[r2SCAN meta-GGA] NiPt₅Sb (#123): volume = 16.5 Å3/atom
[r2SCAN+rVV10] ordered Cs₀.₅K₀.₅TlCl₂ (#10): volume = 34.2 Å3/atom
[r2SCAN meta-GGA] MgIn2Sn (Cmmm): volume = 24.9 Å3/atom
[r2SCAN meta-GGA] Ti₃Al₂O (#213): volume = 13.6 Å3/atom